Simulation summary

Task: estimate the rev-vdW-DF2 result for Al-terminated NiAl(100) with one Ni atom 4.3 Å below the surface replaced by Ti.
Answer: height of Ti relative to the top atomic plane of the clean surface -4.17 Å, off-center displacement of Ti 0.14 Å, distance from the titanium atom to its nearest nickel neighbor 2.63 Å, distance from the titanium atom to its nearest aluminum neighbor 2.63 Å, QTAIM charge of Ti 0.82 e and largest atomic displacement in the host lattice 0.30 Å